First-principles data

formula & system & method & remark & activation barrier from the separately adsorbed reactants [eV] \\
\hline
reaction Ru(acac)2(CO)2* + O* → Ru(acac)(CO)2* + CH3C(O)2CHC(CH3)O* on Ru(10-15) & acac: acetylacetonate & RPBE//rev-vdW-DF2 & a much lower path may exist; DFT didn't follow the whole path & 1.76 \\